RPBE//r²SCAN+rVV10 run on m-HfO2(-111) chlorinated to 9.2 Cl per nm², reaction Hf(NH2)* + Cl* + NH3(g) → Hf(NH2)2* + HCl(g) at a top Hf atom (originally bonded to 4 O and 3 Cl), 1.31 nm² surface cell (remark: not checked against measurements; a state may be metastable; includes the strain of a crowded layer; may include a rearrangement of the surface) finished: ΔE_rxn for the ligand-uptake step = 0.00 eV